First-principles data

Calculations on BiO<sub>6</sub>SbSc<sub>2</sub> (space group R3) with G0W0 from r2SCAN (with r2SCAN's spin-orbit coupling added) yield a calculated smallest direct gap from G0W0 with spin-orbit coupling of 4.78 eV and a calculated E<sub>g</sub>,dir − E<sub>g</sub> (G0W0+SOC) of 0.10 eV. Calculations on Be<sub>2</sub>GeN<sub>4</sub>Si (space group Pmn2<sub>1</sub>) with G0W0 from r2SCAN (with r2SCAN's spin-orbit coupling added) yield a calculated smallest direct gap from G0W0 with spin-orbit coupling of 6.50 eV and a calculated E<sub>g</sub>,dir − E<sub>g</sub> (G0W0+SOC) of 0.00 eV. With G0W0 from r2SCAN (with r2SCAN's spin-orbit coupling added), we obtain for montroydite (mercury oxide) (space group Pnma) a calculated smallest direct gap from G0W0 with spin-orbit coupling of 2.87 eV and a calculated E<sub>g</sub>,dir − E<sub>g</sub> (G0W0+SOC) of 0.44 eV. Calculations on I<sub>2</sub>Sn<sub>2</sub>Te (space group Pnma) with G0W0 from r2SCAN (with r2SCAN's spin-orbit coupling added) yield a calculated smallest direct gap from G0W0 with spin-orbit coupling of 1.87 eV and a calculated E<sub>g</sub>,dir − E<sub>g</sub> (G0W0+SOC) of 0.08 eV. With G0W0 from r2SCAN, we obtain for SiC (carborundum) (space group Pbca) a calculated smallest direct gap from G0W0 with spin-orbit coupling of 4.25 eV and a calculated E<sub>g</sub>,dir − E<sub>g</sub> (G0W0+SOC) of 0.39 eV. Calculations on ordered Mg<sub>0.5</sub>Zn<sub>0.5</sub>O (space group R-3m) with G0W0 from r2SCAN (with r2SCAN's spin-orbit coupling added) yield a calculated smallest direct gap from G0W0 with spin-orbit coupling of 5.73 eV and a calculated E<sub>g</sub>,dir − E<sub>g</sub> (G0W0+SOC) of 0.44 eV. Calculations on BeO<sub>2</sub>Zn (space group I-42d) with G0W0 from r2SCAN (with r2SCAN's spin-orbit coupling added) yield a calculated smallest direct gap from G0W0 with spin-orbit coupling of 5.45 eV and a calculated E<sub>g</sub>,dir − E<sub>g</sub> (G0W0+SOC) of 0.00 eV. Calculations on YAl3Te6 (space group P2/m) with G0W0 from r2SCAN (with r2SCAN's spin-orbit coupling added) yield a calculated smallest direct gap from G0W0 with spin-orbit coupling of 1.89 eV and a calculated E<sub>g</sub>,dir − E<sub>g</sub> (G0W0+SOC) of 0.00 eV. Calculations on PbCrO4 (space group P21/c) with G0W0 from r2SCAN (with r2SCAN's spin-orbit coupling added) yield a calculated smallest direct gap from G0W0 with spin-orbit coupling of 3.47 eV and a calculated E<sub>g</sub>,dir − E<sub>g</sub> (G0W0+SOC) of 0.06 eV. With G0W0 from r2SCAN (with r2SCAN's spin-orbit coupling added), we obtain for orthorhombic silver(I) sulfate a calculated smallest direct gap from G0W0 with spin-orbit coupling of 3.93 eV and a calculated E<sub>g</sub>,dir − E<sub>g</sub> (G0W0+SOC) of 0.30 eV. With G0W0 from r2SCAN (with r2SCAN's spin-orbit coupling added), we obtain for GaS<sub>6</sub>Sb<sub>3</sub> (space group P2<sub>1</sub>/m) a calculated smallest direct gap from G0W0 with spin-orbit coupling of 1.91 eV and a calculated E<sub>g</sub>,dir − E<sub>g</sub> (G0W0+SOC) of 0.03 eV. Calculations on GaInN<sub>4</sub>SnZn (space group P-42<sub>1</sub>m) with G0W0 from r2SCAN (with r2SCAN's spin-orbit coupling added) yield a calculated smallest direct gap from G0W0 with spin-orbit coupling of 1.19 eV and a calculated E<sub>g</sub>,dir − E<sub>g</sub> (G0W0+SOC) of 0.00 eV. Calculations on AsMg<sub>6</sub>N<sub>2</sub>P (space group Imm2) with G0W0 from r2SCAN (with r2SCAN's spin-orbit coupling added) yield a calculated smallest direct gap from G0W0 with spin-orbit coupling of 2.72 eV and a calculated E<sub>g</sub>,dir − E<sub>g</sub> (G0W0+SOC) of 0.00 eV. Calculations on As<sub>2</sub>Ca<sub>2</sub>CdMgTe (space group R3m) with G0W0 from r2SCAN (with r2SCAN's spin-orbit coupling added) yield a calculated smallest direct gap from G0W0 with spin-orbit coupling of 1.87 eV and a calculated E<sub>g</sub>,dir − E<sub>g</sub> (G0W0+SOC) of 0.00 eV. With G0W0 from r2SCAN (with r2SCAN's spin-orbit coupling added), we obtain for As<sub>2</sub>S<sub>2</sub>Sr<sub>3</sub>Zn<sub>2</sub> (space group R-3m) a calculated smallest direct gap from G0W0 with spin-orbit coupling of 1.57 eV and a calculated E<sub>g</sub>,dir − E<sub>g</sub> (G0W0+SOC) of 0.03 eV. Calculations on ordered Mg<sub>0.5</sub>Cd<sub>0.5</sub>As<sub>2</sub> (space group F222) with G0W0 from r2SCAN (with r2SCAN's spin-orbit coupling added) yield a calculated smallest direct gap from G0W0 with spin-orbit coupling of 1.63 eV and a calculated E<sub>g</sub>,dir − E<sub>g</sub> (G0W0+SOC) of 0.02 eV. Calculations on TlSrHfSbO6 (space group F-43m) with G0W0 from r2SCAN (with r2SCAN's spin-orbit coupling added) yield a calculated smallest direct gap from G0W0 with spin-orbit coupling of 4.24 eV and a calculated E<sub>g</sub>,dir − E<sub>g</sub> (G0W0+SOC) of 0.00 eV. Calculations on LiO<sub>2</sub>Ta (space group P6<sub>3</sub>/mmc) with G0W0 from r2SCAN (with r2SCAN's spin-orbit coupling added) yield a calculated smallest direct gap from G0W0 with spin-orbit coupling of 2.62 eV and a calculated E<sub>g</sub>,dir − E<sub>g</sub> (G0W0+SOC) of 0.00 eV. Calculations on SeO<sub>2</sub> (selenium(IV) oxide) (space group Pbcm) with G0W0 from r2SCAN (with r2SCAN's spin-orbit coupling added) yield a calculated smallest direct gap from G0W0 with spin-orbit coupling of 5.70 eV and a calculated E<sub>g</sub>,dir − E<sub>g</sub> (G0W0+SOC) of 0.38 eV. Calculations on HgNa<sub>6</sub>Te<sub>3</sub> (space group I4/mmm) with G0W0 from r2SCAN (with r2SCAN's spin-orbit coupling added) yield a calculated smallest direct gap from G0W0 with spin-orbit coupling of 2.28 eV and a calculated E<sub>g</sub>,dir − E<sub>g</sub> (G0W0+SOC) of 0.00 eV. Calculations on irarsite (AsIrS) (space group P2<sub>1</sub>3) with G0W0 from r2SCAN (with r2SCAN's spin-orbit coupling added) yield a calculated smallest direct gap from G0W0 with spin-orbit coupling of 2.67 eV and a calculated E<sub>g</sub>,dir − E<sub>g</sub> (G0W0+SOC) of 0.51 eV. With G0W0 from r2SCAN (with r2SCAN's spin-orbit coupling added), we obtain for Bi<sub>2</sub>Ge<sub>3</sub>O<sub>9</sub> (space group P6<sub>3</sub>/m) a calculated smallest direct gap from G0W0 with spin-orbit coupling of 5.32 eV and a calculated E<sub>g</sub>,dir − E<sub>g</sub> (G0W0+SOC) of 0.00 eV. With G0W0 from r2SCAN (with r2SCAN's spin-orbit coupling added), we obtain for O<sub>6</sub>SbScSn (space group P4<sub>2</sub>nm) a calculated smallest direct gap from G0W0 with spin-orbit coupling of 4.33 eV and a calculated E<sub>g</sub>,dir − E<sub>g</sub> (G0W0+SOC) of 0.00 eV. With G0W0 from r2SCAN (with r2SCAN's spin-orbit coupling added), we obtain for Ba2HgTe2 (space group P4/nmm) a calculated smallest direct gap from G0W0 with spin-orbit coupling of 2.09 eV and a calculated E<sub>g</sub>,dir − E<sub>g</sub> (G0W0+SOC) of 0.34 eV. With G0W0 from r2SCAN (with r2SCAN's spin-orbit coupling added), we obtain for HfO<sub>12</sub>Sn<sub>4</sub>Zr<sub>3</sub> (space group P1) a calculated smallest direct gap from G0W0 with spin-orbit coupling of 3.40 eV and a calculated E<sub>g</sub>,dir − E<sub>g</sub> (G0W0+SOC) of 0.08 eV. Calculations on La<sub>2</sub>SeSiSr<sub>2</sub>Te<sub>2</sub> (space group R-3m) with G0W0 from r2SCAN (with r2SCAN's spin-orbit coupling added) yield a calculated smallest direct gap from G0W0 with spin-orbit coupling of 0.39 eV and a calculated E<sub>g</sub>,dir − E<sub>g</sub> (G0W0+SOC) of 0.15 eV. With G0W0 from r2SCAN (with r2SCAN's spin-orbit coupling added), we obtain for HgMoTe2 (space group P63/mmc) a calculated smallest direct gap from G0W0 with spin-orbit coupling of 1.11 eV and a calculated E<sub>g</sub>,dir − E<sub>g</sub> (G0W0+SOC) of 0.14 eV. With G0W0 from r2SCAN (with r2SCAN's spin-orbit coupling added), we obtain for Ge<sub>3</sub>O<sub>14</sub>TiY<sub>4</sub> (space group R-3m) a calculated smallest direct gap from G0W0 with spin-orbit coupling of 5.38 eV and a calculated E<sub>g</sub>,dir − E<sub>g</sub> (G0W0+SOC) of 0.21 eV. With G0W0 from r2SCAN (with r2SCAN's spin-orbit coupling added), we obtain for BiKSe<sub>2</sub> (space group C2/c) a calculated smallest direct gap from G0W0 with spin-orbit coupling of 1.23 eV and a calculated E<sub>g</sub>,dir − E<sub>g</sub> (G0W0+SOC) of 0.00 eV. Calculations on K2W2O7 (space group Cmce) with G0W0 from r2SCAN (with r2SCAN's spin-orbit coupling added) yield a calculated smallest direct gap from G0W0 with spin-orbit coupling of 6.21 eV and a calculated E<sub>g</sub>,dir − E<sub>g</sub> (G0W0+SOC) of 0.01 eV. With G0W0 from r2SCAN (with r2SCAN's spin-orbit coupling added), we obtain for Sn(SeO<sub>4</sub>)<sub>2</sub> (stannic selenate) (space group P-3) a calculated smallest direct gap from G0W0 with spin-orbit coupling of 5.30 eV and a calculated E<sub>g</sub>,dir − E<sub>g</sub> (G0W0+SOC) of 0.20 eV. With G0W0 from r2SCAN (with r2SCAN's spin-orbit coupling added), we obtain for Al<sub>2</sub>MgSb<sub>4</sub>Sn (space group I-4) a calculated smallest direct gap from G0W0 with spin-orbit coupling of 0.93 eV and a calculated E<sub>g</sub>,dir − E<sub>g</sub> (G0W0+SOC) of 0.09 eV.